Relaxed structures from a DFT study of these cases:
- an As vacancy with added 2 H near the interface of Al2O3 on Ga-terminated GaAs(001)
- an As vacancy near the interface of Al2O3 on Ga-terminated GaAs(001)

They can include metastable forms and reference structures, such as a clean host or a free molecule. Learned potentials proposed many of the starting structures, and made any amorphous part.

A periodic cell (Al56As47Ga56H4O95, charge +2, net moment 1 μB), relaxed in HSE06:
258
Lattice="11.3358 0 0 0 11.3358 0 -0.0466 0.1965 31.2178" pbc="T T T"
Ga 8.656 8.694 0.145
Ga 8.159 2.734 0.244
O 1.743 4.094 0.239
Ga 2.564 8.82 0.229
Ga 5.791 5.486 0.324
Ga 0.122 11.25 0.307
Ga 5.26 0.465 0.476
Ga 2.857 2.9 0.97
As 9.806 4.284 1.375
As 1.249 7.144 1.462
As 7.058 7.258 1.471
As 4.096 10.05 1.698
As 9.886 10.046 1.729
As 1.329 1.328 1.906
As 6.958 1.453 1.864
As 4.364 4.432 1.955
Ga 8.448 5.73 2.895
Ga 11.209 2.958 2.972
Ga 2.679 5.832 3.015
Ga 11.285 8.521 3.035
Ga 5.599 8.591 2.979
Ga 8.44 0.029 3.175
Ga 5.694 2.953 3.32
Ga 2.776 11.338 3.283
As 1.32 4.335 4.432
As 9.838 7.109 4.429
As 4.153 7.211 4.443
As 9.838 1.545 4.487
As 6.989 9.941 4.51
As 4.193 1.497 4.602
As 7.128 4.424 4.554
As 1.312 9.909 4.568
Ga 11.25 0.085 5.885
Ga 2.721 2.932 5.914
Ga 8.463 2.932 5.941
Ga 11.259 5.732 5.873
Ga 5.576 5.786 5.866
Ga 8.43 8.518 5.878
Ga 2.776 8.559 5.948
Ga 5.618 0.057 5.95
As 1.326 1.482 7.341
As 7.029 1.504 7.34
As 4.178 4.347 7.304
As 9.878 4.322 7.347
As 1.342 7.136 7.331
As 6.993 7.155 7.338
As 9.839 9.978 7.291
As 4.182 9.991 7.355
Ga 2.763 0.069 8.746
Ga 8.457 0.071 8.709
Ga 5.571 2.906 8.722
Ga 2.77 5.74 8.732
Ga 8.417 5.711 8.713
Ga 11.262 8.579 8.715
Ga 11.251 2.892 8.759
Ga 5.594 8.582 8.752
As 1.352 4.314 10.132
As 9.841 7.132 10.118
As 7.038 10.016 10.138
As 4.175 1.483 10.174
As 9.831 1.463 10.196
As 7.011 4.296 10.157
As 4.159 7.185 10.175
As 1.334 9.989 10.182
Ga 2.717 2.891 11.548
Ga 11.28 5.734 11.519
Ga 5.602 5.75 11.518
Ga 8.431 8.562 11.489
Ga 5.638 0.072 11.555
Ga 11.305 0.113 11.607
Ga 8.393 2.864 11.601
Ga 2.713 8.559 11.621
As 9.886 4.284 12.91
As 4.121 4.365 12.884
As 10.025 9.777 12.916
As 7.047 7.182 12.959
As 4.2 10.044 12.989
As 1.354 1.517 13.073
As 6.912 1.513 13.085
As 1.315 7.075 13.053
H 8.966 10.38 13.983
Ga 5.242 8.233 14.188
Ga 5.411 2.984 14.338
Ga 8.535 5.739 14.261
Ga 2.768 5.651 14.417
Ga 2.866 0.155 14.456
Ga 11.236 2.967 14.455
Ga 0.035 8.535 14.542
Ga 8.081 0.317 14.89
As 6.93 4.469 15.511
As 1.557 9.99 15.812
As 1.385 4.265 15.936
As 9.817 7.011 15.887
As 3.955 7.177 15.909
As 9.817 1.664 16.021
As 4.035 1.753 15.966
H 6.922 11.242 16.275
Ga 0.148 0.17 17.028
Ga 5.535 5.746 17.032
Ga 8.23 3.247 17.059
Ga 5.823 0.76 17.215
Ga 0.289 5.974 17.263
Ga 2.315 2.73 17.66
Ga 2.634 8.666 17.735
Ga 8.525 6.512 17.903
O 0.962 7.674 17.907
O 7.009 2.107 18.006
H 4.93 4.636 17.982
O 6.7 6.9 18.012
O 1.262 1.207 18.204
O 8.836 4.578 18.285
O 11.182 10.299 18.436
O 4.348 8.377 18.614
O 4.885 11.303 18.585
O 0.038 5.133 18.897
Al 11.112 8.592 18.864
O 2.799 3.898 19.035
O 9.587 7.593 19.064
O 2.388 9.993 19.211
Al 5.83 7.588 19.526
Al 1.121 11.264 19.564
Al 7.34 2.37 19.724
Al 10.061 4.097 19.673
Al 4.083 9.691 19.822
O 9.082 2.446 20.034
Al 5.119 0.771 20.082
Al 4.351 4.076 20.105
Al 1.4 4.805 20.149
O 6.385 3.818 20.175
O 4.917 6.033 20.222
O 6.836 0.771 20.343
O 0.302 3.228 20.348
O 1.913 6.647 20.325
O 7.339 6.935 20.448
O 6.073 9.327 20.371
O 0.02 8.667 20.639
O 4.331 2.245 20.67
Al 8.896 7.67 20.726
O 10.853 11.373 20.675
O 9.037 4.975 20.917
Al 7.211 5.237 20.897
O 1.835 0.894 20.991
Al 3.491 6.689 21.091
O 8.757 9.396 21.05
O 4.23 11.02 21.138
Al 9.704 1.263 21.195
O 3.908 8.426 21.173
Al 7.32 10.49 21.174
O 3.073 4.681 21.309
Al 0.606 7.132 21.444
Al 0.883 2.235 21.64
O 0.276 5.359 21.621
Al 10.4 9.909 21.572
Al 3.356 1.211 21.835
O 8.563 0.329 22.109
O 9.883 7.175 22.153
Al 5.047 9.253 22.309
O 10.706 1.924 22.518
Al 10.004 5.29 22.45
O 6.763 5.242 22.591
O 2.171 2.732 22.794
O 6.48 10.352 22.791
O 3.565 6.58 22.949
Al 2.998 4.472 23.067
O 1.067 7.701 23.054
O 6.071 7.878 23.064
O 6.674 2.138 23.255
O 9.015 3.88 23.326
O 10.785 9.769 23.282
O 4.005 0.847 23.439
Al 5.387 6.197 23.391
Al 7.227 3.813 23.556
O 3.744 9.406 23.614
Al 7.684 0.339 23.705
O 4.642 4.397 23.651
Al 2.652 7.935 23.846
Al 10.676 7.616 23.857
Al 9.835 2.459 23.968
O 10.677 5.82 24.055
Al 7.186 8.812 24.142
O 1.501 0.691 24.258
Al 5.353 1.604 24.28
O 8.292 10.168 24.487
Al 0.395 10.671 24.478
Al 3.094 10.904 24.456
Al 1.542 2.562 24.617
O 2.029 4.424 24.563
O 8.777 7.796 24.717
O 8.772 1.377 24.794
O 11.158 3.068 24.925
O 1.787 9.69 25.014
O 5.308 6.298 25.127
O 6.453 0.473 25.177
O 6.824 4.229 25.189
Al 10.868 4.777 25.416
O 4.693 2.641 25.513
Al 5.026 4.455 25.458
O 2.313 7.181 25.497
Al 9.495 9.393 25.514
O 11.034 8.214 25.556
O 6.149 8.954 25.645
O 10.617 10.789 25.825
O 4.012 11.406 25.918
Al 2.237 5.452 26.032
Al 1.339 8.48 26.249
O 9.393 5.134 26.329
Al 7.807 1.14 26.396
O 2.028 2.291 26.369
Al 5.868 7.34 26.39
Al 5.663 10.528 26.375
Al 8.956 7.098 26.522
Al 3.71 1.732 26.601
Al 7.62 4.567 26.749
O 3.743 4.856 26.651
O 0.624 5.206 26.741
O 7.345 6.506 26.863
O 7.93 2.767 27.011
O 8.881 8.915 27.096
O 4.608 7.239 27.603
Al 10.546 11.092 27.558
O 6.699 11.489 27.586
O 9.082 0.687 27.783
Al 0.861 2.3 27.776
O 6.023 4.52 27.779
O 2.089 9.028 27.761
O 4.824 9.844 27.837
O 0.702 0.559 28.025
O 10.668 3.159 27.979
O 9.966 6.921 27.986
Al 10.398 5.171 28.091
O 4.345 1.668 28.216
Al 4.481 5.542 28.268
Al 9.01 2.637 28.407
Al 3.741 8.544 28.399
O 11.013 9.699 28.502
O 8.589 4.507 28.697
Al 9.664 8.551 28.765
Al 4.807 11.305 28.777
Al 1.421 10.356 28.924
O 1.863 2.843 29.113
O 2.982 5.415 29.081
Al 7.686 11.451 29.201
Al 6.919 4.842 29.275
O 3.015 11.292 29.294
Al 3.13 1.718 29.53
O 0.073 5.328 29.584
O 5.646 5.998 29.731
O 8.423 9.842 29.701
Al 1.698 4.581 29.785
O 8.283 1.843 29.859
O 3.522 8.497 30.073
O 6.005 11.445 30.067
H 10.764 0.961 30.392
O 9.775 7.721 30.459
O 1.168 10.141 30.702
O 6.911 4.224 30.912
O 3.934 1.965 31.05
Ga 10.845 6.256 31.131

A periodic cell (Al56As47Ga56H4O95, charge +2, net moment 1 μB), relaxed in HSE06:
258
Lattice="11.3358 0 0 0 11.3358 0 -0.0466 0.1965 31.2178" pbc="T T T"
Ga 8.672 8.715 0.184
Ga 2.581 8.829 0.24
Ga 8.179 2.768 0.287
Ga 0.137 11.286 0.316
Ga 5.723 5.468 0.379
Ga 5.286 0.499 0.481
Ga 2.959 3.036 0.874
As 9.822 4.328 1.419
As 1.274 7.172 1.496
As 7.037 7.288 1.458
As 4.103 10.102 1.698
As 1.372 1.486 1.809
As 9.913 10.093 1.751
As 6.973 1.49 1.894
As 4.393 4.458 2.09
Ga 8.461 5.804 2.924
Ga 11.25 3.024 3.017
Ga 5.627 8.662 2.997
Ga 2.711 5.906 3.094
Ga 11.326 8.583 3.067
Ga 2.792 0.134 3.238
Ga 8.482 0.091 3.209
Ga 5.756 2.985 3.406
As 9.883 1.618 4.521
As 1.349 4.406 4.488
As 9.868 7.185 4.455
As 4.2 7.302 4.487
As 7.026 10.009 4.537
As 4.22 1.553 4.64
As 7.18 4.499 4.603
As 1.357 10.027 4.558
Ga 11.307 0.173 5.931
Ga 11.296 5.825 5.923
Ga 5.636 5.883 5.922
Ga 8.484 8.608 5.922
Ga 5.668 0.137 5.994
Ga 2.778 3.019 5.964
Ga 8.537 3.03 6
Ga 2.825 8.687 5.97
As 4.228 4.452 7.346
As 9.895 10.073 7.336
As 1.386 1.578 7.387
As 7.085 1.604 7.374
As 9.934 4.432 7.418
As 1.395 7.249 7.35
As 7.065 7.252 7.393
As 4.243 10.086 7.406
Ga 2.843 0.187 8.803
Ga 8.515 0.177 8.76
Ga -0.006 3.002 8.816
Ga 5.655 3.041 8.77
Ga 8.495 5.841 8.812
Ga 2.823 5.862 8.776
Ga 0.002 8.687 8.77
Ga 5.671 8.69 8.808
As 4.253 1.633 10.217
As 9.91 1.575 10.224
As 1.418 4.443 10.2
As 7.068 4.436 10.238
As 4.238 7.285 10.219
As 9.932 7.272 10.219
As 1.442 10.085 10.223
As 7.095 10.132 10.199
Ga 0.049 0.191 11.615
Ga 5.739 0.261 11.612
Ga 8.47 2.976 11.636
Ga 2.825 3.055 11.618
Ga 0.035 5.86 11.634
Ga 5.65 5.891 11.633
Ga 8.538 8.746 11.593
Ga 2.849 8.679 11.681
As 9.918 4.422 12.99
As 7.142 7.298 13.028
As 9.987 10.097 13.015
As 4.298 10.195 13.025
As 1.436 1.642 13.056
As 7.093 1.602 13.149
As 4.229 4.478 13.05
As 1.485 7.208 13.144
Ga 2.967 0.328 14.447
Ga -0.018 3.062 14.444
Ga 8.447 5.742 14.405
Ga 11.301 8.607 14.433
Ga 5.648 3.14 14.476
Ga 8.553 11.407 14.482
Ga 2.83 5.722 14.623
As 5.72 8.693 14.552
As 1.497 10.126 15.667
As 9.893 1.651 15.827
As 9.926 7.086 15.839
As 6.811 4.746 15.866
H 3.679 6.57 15.909
As 4.141 1.811 16.007
As 1.358 4.358 16.044
Ga 7.201 10.094 16.002
Ga 4.89 7.675 16.707
Ga 8.202 3.103 16.858
Ga 0.184 0.309 17.018
Ga 5.975 0.544 17.005
Ga 8.461 8.409 17.242
Ga 0.152 6.005 17.389
Ga 2.407 2.791 17.639
Ga 2.185 9.053 17.696
O 7.01 1.887 17.836
H 6.376 6.2 17.955
O 0.838 7.756 17.993
O 3.969 8.637 18.072
O 6.007 7.072 18.171
H 3.807 0.359 18.265
O 1.347 1.233 18.252
O 11.208 10.399 18.446
O 8.7 3.744 18.509
O 4.641 11.376 18.642
O 9.396 7.976 18.906
Al 11.019 8.711 18.919
O 11.256 5.077 18.986
O 2.933 3.878 19.063
O 2.323 10.072 19.327
Al 7.571 2.438 19.435
Al 4.086 9.663 19.649
Al 1.043 11.332 19.639
Al 10.031 3.845 19.71
Al 5.77 7.477 19.97
O 6.355 3.685 20.095
O 6.091 9.318 20.148
O 6.903 0.68 20.219
Al 5.211 0.781 20.18
Al 1.328 4.732 20.219
O 9.134 2.245 20.271
Al 4.34 3.959 20.266
O 0.34 3.13 20.392
O 4.88 5.832 20.409
O 1.823 6.586 20.365
O 7.343 6.776 20.431
Al 8.867 7.617 20.609
O 11.275 8.586 20.669
O 4.313 2.146 20.811
O 10.843 11.233 20.796
O 9.038 4.824 20.918
Al 7.246 5.051 20.865
O 4.136 8.202 20.853
O 1.795 0.864 21.09
Al 3.381 6.511 21.13
O 8.68 9.283 21.148
Al 7.308 10.448 21.135
O 4.272 10.882 21.121
Al 9.704 1.101 21.369
O 2.94 4.59 21.385
Al 0.491 7.029 21.49
O 0.271 5.235 21.72
Al 10.328 9.777 21.661
Al 0.865 2.214 21.766
Al 3.343 1.038 21.851
O 9.86 7.061 22.061
O 8.516 0.185 22.187
Al 4.94 9.241 22.271
Al 9.957 5.186 22.456
O 10.718 1.797 22.649
O 6.746 5.118 22.558
O 6.408 10.256 22.743
O 3.477 6.588 22.945
O 5.995 7.819 22.938
O 2.081 2.723 22.952
O 0.974 7.613 23.096
Al 2.844 4.443 23.179
O 6.632 2.03 23.25
O 8.996 3.772 23.34
Al 5.339 6.12 23.305
O 3.971 0.699 23.433
O 10.708 9.648 23.37
Al 7.221 3.704 23.541
O 3.596 9.323 23.49
O 4.553 4.376 23.573
Al 7.637 0.291 23.744
Al 10.586 7.548 23.895
Al 2.531 7.85 23.936
Al 9.816 2.393 24.055
O 10.578 5.757 24.067
Al 7.117 8.772 24.058
O 1.476 0.594 24.327
Al 5.302 1.494 24.263
O 8.209 10.112 24.5
Al 0.357 10.585 24.523
Al 3.023 10.813 24.472
Al 1.499 2.551 24.721
O 1.957 4.424 24.74
O 8.738 7.755 24.668
O 8.722 1.314 24.84
O 11.111 3.014 25.023
O 5.314 6.243 25.038
O 1.74 9.556 25.026
O 6.4 0.409 25.19
O 6.785 4.123 25.168
Al 5 4.378 25.336
O 4.598 2.563 25.419
Al 10.868 4.752 25.448
Al 9.426 9.343 25.513
O 2.264 7.1 25.614
O 10.959 8.114 25.618
O 6.066 8.902 25.567
O 10.567 10.724 25.851
O 3.968 11.323 25.914
O 9.351 5.089 26.341
Al 5.845 7.282 26.316
Al 1.264 8.395 26.325
Al 7.765 1.094 26.436
O 1.996 2.223 26.432
Al 2.235 5.413 26.409
Al 5.63 10.46 26.378
Al 8.937 7.045 26.528
Al 3.683 1.669 26.586
O 3.847 4.738 26.586
Al 7.577 4.524 26.741
O 0.512 5.15 26.846
O 7.312 6.461 26.807
O 7.9 2.725 27.033
O 8.82 8.863 27.096
O 4.632 7.208 27.575
Al 10.503 11.041 27.587
O 6.659 11.439 27.594
O 9.037 0.634 27.819
Al 0.815 2.255 27.827
O 6.032 4.489 27.789
O 2.068 9.009 27.783
O 4.804 9.8 27.85
O 10.625 3.101 28.05
O 9.885 6.877 28.034
O 0.657 0.515 28.059
Al 10.329 5.129 28.131
O 4.349 1.643 28.187
Al 4.448 5.497 28.164
Al 8.961 2.619 28.447
O 2.642 5.586 28.414
Al 3.723 8.492 28.392
O 10.99 9.637 28.5
O 8.539 4.474 28.733
Al 9.618 8.517 28.785
Al 4.806 11.279 28.777
Al 1.407 10.335 28.94
O 1.88 2.876 29.088
Al 7.673 11.428 29.224
Al 6.842 4.779 29.311
O 3.007 11.299 29.293
Al 3.144 1.727 29.518
Al 1.696 4.686 29.571
O 0.02 5.291 29.632
O 8.41 9.821 29.714
O 5.376 5.767 29.763
O 8.245 1.836 29.896
O 3.495 8.436 30.069
O 5.998 11.431 30.072
H 10.756 0.953 30.378
O 9.779 7.729 30.494
O 1.17 10.149 30.716
O 3.991 2.01 31.01
O 6.941 4.288 30.977
O 2.243 4.605 31.159
Ga 10.845 6.281 31.17

A periodic cell (Al56As47Ga56H4O95, charge +1), relaxed in HSE06:
258
Lattice="11.3358 0 0 0 11.3358 0 -0.0466 0.1965 31.2178" pbc="T T T"
O 1.811 4.132 0.221
Ga 8.69 8.692 0.164
Ga 2.603 8.821 0.237
Ga 8.187 2.747 0.274
Ga 5.812 5.504 0.341
Ga 0.155 11.255 0.31
Ga 5.289 0.478 0.491
Ga 2.895 2.916 0.961
As 9.833 4.301 1.389
As 1.277 7.159 1.471
As 7.082 7.276 1.482
As 4.119 10.068 1.705
As 9.913 10.065 1.734
As 1.356 1.354 1.895
As 6.979 1.469 1.883
As 4.388 4.448 1.967
Ga 8.476 5.756 2.908
Ga 11.24 2.979 2.979
Ga 2.706 5.853 3.025
Ga 11.312 8.544 3.041
Ga 5.628 8.618 2.989
Ga 8.47 0.052 3.185
Ga 2.798 0.032 3.283
Ga 5.721 2.978 3.335
As 1.341 4.364 4.436
As 9.863 7.143 4.434
As 4.176 7.242 4.44
As 9.863 1.578 4.489
As 7.013 9.973 4.513
As 4.214 1.524 4.603
As 7.152 4.457 4.56
As 1.331 9.943 4.564
Ga 11.272 0.119 5.889
Ga 2.748 2.967 5.916
Ga 8.495 2.973 5.949
Ga 5.601 5.827 5.87
Ga 11.282 5.766 5.881
Ga 2.797 8.593 5.942
Ga 8.458 8.559 5.886
Ga 5.642 0.092 5.957
As 1.345 1.524 7.328
As 7.055 1.547 7.331
As 4.196 4.394 7.296
As 1.363 7.178 7.324
As 7.016 7.202 7.331
As 4.198 10.023 7.345
As 9.858 10.026 7.295
As 9.897 4.373 7.355
Ga 2.776 0.104 8.731
Ga 8.479 0.128 8.724
Ga 5.606 2.966 8.709
Ga 2.786 5.784 8.734
Ga 8.44 5.78 8.726
Ga 5.614 8.627 8.75
Ga 11.283 8.62 8.716
Ga 11.277 2.935 8.756
As 4.195 1.536 10.118
As 1.362 4.368 10.128
As 7.033 4.361 10.149
As 9.854 7.207 10.127
As 7.04 10.069 10.124
As 9.863 1.53 10.191
As 4.193 7.214 10.168
As 1.349 10.039 10.164
Ga 5.678 0.19 11.525
Ga 2.752 2.929 11.505
Ga 5.619 5.784 11.547
Ga 11.275 5.783 11.525
Ga 8.46 8.668 11.511
Ga 11.286 0.118 11.609
Ga 8.428 2.951 11.598
Ga 2.736 8.599 11.581
As 4.166 4.334 12.897
As 4.207 10.137 12.916
As 1.367 1.585 13.001
As 9.876 4.385 12.967
As 1.312 7.164 13.001
As 7.114 7.198 12.95
As 9.858 10.013 12.976
As 7.007 1.573 13.051
Ga 5.346 8.375 14.051
Ga 2.652 5.578 14.31
Ga 2.853 0.225 14.385
Ga 5.528 3.03 14.416
Ga 11.266 3.005 14.431
Ga 8.593 5.856 14.436
Ga 11.162 8.524 14.435
Ga 8.406 11.374 14.381
H 7.47 10.511 15.3
As 1.395 10.066 15.578
As 6.972 4.548 15.691
As 4.075 7.086 15.652
As 9.842 1.497 15.75
As 4.112 1.672 15.949
As 1.314 4.348 15.987
As 9.711 7.324 15.996
Ga 8.19 2.863 16.876
Ga 0.131 0.187 17.014
Ga 2.543 8.468 16.967
Ga 5.585 5.929 17.203
Ga 5.681 0.387 17.295
Ga 0.066 6.093 17.331
Ga 5.654 9.127 17.386
Ga 2.368 2.729 17.615
O 6.989 1.672 17.868
O 1.08 7.701 17.871
H 4.829 4.921 18.117
O 3.908 8.957 18.127
O 1.252 1.263 18.178
O 6.127 7.489 18.201
H 9.42 7.782 18.272
O 8.681 3.629 18.46
O 11.091 10.463 18.476
O 4.578 11.368 18.798
O 11.271 5.054 18.894
Al 0.355 8.864 19.041
O 2.878 3.811 19.057
O 9.928 7.85 19.096
Al 7.548 2.35 19.489
O 1.922 9.963 19.534
Al 0.962 11.456 19.625
Al 10.024 3.836 19.66
Al 3.661 9.841 19.662
Al 5.916 7.602 20.013
O 6.395 3.7 20.08
Al 1.36 4.735 20.112
Al 4.417 3.928 20.195
Al 5.209 0.705 20.251
O 6.925 0.702 20.338
O 9.14 2.242 20.288
O 0.326 3.147 20.328
O 1.884 6.573 20.333
O 5.06 5.946 20.45
O 7.507 6.836 20.398
O 6.266 9.335 20.492
Al 9.04 7.648 20.651
O 4.393 2.167 20.847
Al 7.269 5.118 20.83
O 4.13 8.3 20.764
O 0.127 8.605 20.808
O 9.082 4.816 20.9
O 10.892 11.301 20.856
O 1.835 0.981 21.011
Al 3.49 6.575 21.049
O 8.84 9.321 21.19
O 4.186 10.889 21.205
O 3.085 4.624 21.304
Al 7.449 10.484 21.254
Al 9.745 1.148 21.413
Al 0.592 7.008 21.525
Al 0.892 2.288 21.71
O 0.361 5.204 21.705
Al 10.487 9.798 21.684
Al 3.328 1.175 21.895
O 9.969 7.044 22.101
Al 5.036 9.332 22.13
O 8.591 0.24 22.272
Al 10.027 5.179 22.437
O 6.816 5.17 22.549
O 10.78 1.889 22.654
O 2.193 2.711 22.867
O 3.565 6.61 22.881
O 6.052 7.873 22.938
O 6.48 10.339 22.857
Al 2.972 4.445 23.065
O 1.065 7.595 23.13
O 6.702 2.085 23.296
Al 5.411 6.176 23.28
O 9.043 3.812 23.372
O 10.789 9.677 23.411
O 4.032 0.785 23.458
Al 7.261 3.767 23.547
O 3.695 9.361 23.456
O 4.636 4.397 23.589
Al 7.684 0.331 23.801
Al 10.672 7.536 23.913
Al 2.656 7.894 23.856
Al 9.865 2.429 24.071
O 10.666 5.741 24.071
Al 7.11 8.873 24.051
O 1.544 0.635 24.297
Al 5.362 1.571 24.293
Al 3.128 10.837 24.44
Al 0.443 10.617 24.54
O 2.053 4.408 24.6
O 8.26 10.144 24.562
Al 1.568 2.532 24.666
O 8.847 7.77 24.695
O 8.791 1.351 24.884
O 11.191 3.033 25.021
O 5.335 6.287 25.033
O 1.842 9.619 25.03
O 6.454 0.477 25.241
O 6.818 4.18 25.182
Al 5.021 4.446 25.374
O 4.653 2.628 25.474
Al 10.897 4.753 25.461
O 2.376 7.144 25.526
Al 9.515 9.358 25.499
O 11.069 8.136 25.623
O 6.106 8.937 25.591
O 10.647 10.747 25.861
O 4.029 11.353 25.919
Al 2.276 5.425 26.072
Al 5.876 7.31 26.321
Al 1.374 8.418 26.279
O 2.054 2.258 26.406
O 9.411 5.095 26.367
Al 5.684 10.497 26.392
Al 7.82 1.127 26.461
Al 8.981 7.081 26.518
Al 3.732 1.688 26.597
O 3.815 4.847 26.632
Al 7.615 4.548 26.737
O 0.656 5.196 26.776
O 7.357 6.483 26.801
O 7.946 2.761 27.061
O 8.9 8.892 27.097
O 4.655 7.223 27.579
Al 10.557 11.059 27.588
O 6.715 11.462 27.627
O 9.1 0.667 27.827
Al 0.879 2.275 27.805
O 6.079 4.511 27.82
O 2.123 8.998 27.782
O 4.859 9.818 27.857
O 0.718 0.532 28.046
O 10.693 3.139 28.021
O 9.946 6.894 28.015
Al 10.395 5.153 28.133
O 4.384 1.646 28.205
Al 4.538 5.53 28.256
Al 3.782 8.512 28.407
Al 9.033 2.637 28.454
O 11.037 9.669 28.527
O 8.641 4.494 28.772
Al 9.676 8.53 28.775
Al 4.854 11.288 28.788
Al 1.453 10.337 28.932
O 3.005 5.419 29.017
O 1.899 2.835 29.122
Al 7.717 11.44 29.237
Al 6.963 4.845 29.311
O 3.052 11.282 29.294
Al 3.17 1.709 29.526
O 0.108 5.333 29.596
O 5.676 6.003 29.743
O 8.446 9.828 29.716
Al 1.737 4.591 29.764
O 8.306 1.835 29.898
O 3.558 8.475 30.083
O 6.034 11.437 30.093
H 10.793 0.953 30.387
O 9.804 7.716 30.478
O 1.207 10.144 30.711
O 6.931 4.233 30.947
O 3.971 1.975 31.043
Ga 10.882 6.257 31.146
